formula; space group; functional; result
GaAlSb2; P3m1, #156; DFT-HSE06; computed direct band gap 1.08 eV
BaNiH3; Pm-3m; DFT-r2SCAN; mean atomic volume 11.3 Å3/atom
Fe9Sn(130); P4/m, #83; DFT-r2SCAN; surface energy γ 2.03 J/m2
Al2GeS; I-42d, #122; DFT-r2SCAN; r2SCAN Boltzmann-transport lattice thermal conductivity κ_l along the best-conducting direction at 300 K 17.40 W/m-K